Compound, Symmetry, Case, Method, Remark, ω_max(Γ) [1/cm]
Rb2TlGaCl6, P4/mmm, -, PET-OMat-S (machine-learned potential), without LO-TO splitting, 268
Mn5Co, Cmmm, -, PET-OMat-S (machine-learned potential), without LO-TO splitting, 265
NbMo, C2/m, -, HSEsol, without LO-TO splitting, 261
Sc4ZrAg, P4/mmm, -, GGA-PBEsol, without LO-TO splitting, 189
Cd2Zn2SeTe3, P3m1, -, Stillinger-Weber (force field), without LO-TO splitting, 290
TiAu3, Pmmn, -, MACE-MPA-0 (machine-learned potential), without LO-TO splitting, 187
TaNb2Ru8Co, Cm, -, MACE-MPA-0 (machine-learned potential), without LO-TO splitting, 201
Cd2AlNS2, Cmc21, -, PET-MAD-S 1.6 (machine-learned potential), without LO-TO splitting, 822
LaCu4Sn2, I4/mcm, -, PET-OMat-S (machine-learned potential), without LO-TO splitting, 228
ZrTl6, Fm-3m, -, HSE, without LO-TO splitting, 126
InGa4NAs4, R3m, -, PET-MAD-S 1.6 (machine-learned potential), without LO-TO splitting, 576
Fe2NiSn, P4/mmm, keeping the Ir2NiSn lattice, HSE, without LO-TO splitting, 263
Pb4Rh2Au2CN, I4/mmm, -, GGA-PBEsol, without LO-TO splitting, 919
Ca3LaTe4, Cmmm, -, PET-OMAD-S (machine-learned potential), without LO-TO splitting, 194
Rh2ZnAuBi8, I4/mmm, -, PET-OMat-S (machine-learned potential), without LO-TO splitting, 120
CsAgCdSe2, I-4m2, -, GGA-PBEsol, without LO-TO splitting, 162